Simulation summary

NpSc5N6 (space group C2/m), Mössbauer hyperfine parameters of 237Np by r²SCAN => Np isomer shift δ (vs. NpAl2) -18 mm/s
NpLiRbSe3 (space group Cmcm), Mössbauer hyperfine parameters of 237Np by r2SCAN+rVV10 => Np isomer shift δ (vs. NpAl2) 0.00 mm/s
NpEuO3 (space group Pnma), Mössbauer hyperfine parameters of 237Np by r²SCAN => Np isomer shift δ (vs. NpAl2) -5 mm/s
V2NpRb3Se6 (space group C2/m), Mössbauer hyperfine parameters of 237Np by r2SCAN+rVV10 => Np isomer shift δ (vs. NpAl2) 2 mm/s
Np2FeN3 (space group Immm), Mössbauer hyperfine parameters of 237Np by r²SCAN => Np isomer shift δ (vs. NpAl2) 1 mm/s
Np2LiCl11 (space group Ibam), Mössbauer hyperfine parameters of 237Np by r2SCAN+rVV10 => Np isomer shift δ (vs. NpAl2) -26 mm/s
Np2LaNa3Se6 (space group C2/m), Mössbauer hyperfine parameters of 237Np by r2SCAN+rVV10 => Np isomer shift δ (vs. NpAl2) 23 mm/s
NpKS3 (space group Pm-3m), Mössbauer hyperfine parameters of 237Np by r2SCAN+rVV10 => Np isomer shift δ (vs. NpAl2) -21 mm/s
ZrNp3Rb3S8 (space group R-3m), Mössbauer hyperfine parameters of 237Np by r2SCAN+rVV10 => Np isomer shift δ (vs. NpAl2) 20 mm/s
NpCe2N2Se2 (space group C2/m), Mössbauer hyperfine parameters of 237Np by r²SCAN => Np isomer shift δ (vs. NpAl2) -3 mm/s
NpNa2O3 (space group C2/m), Mössbauer hyperfine parameters of 237Np by r²SCAN => Np isomer shift δ (vs. NpAl2) -9 mm/s
NpCs3Se4 (space group Cmmm), Mössbauer hyperfine parameters of 237Np by r2SCAN+rVV10 => Np isomer shift δ (vs. NpAl2) -10 mm/s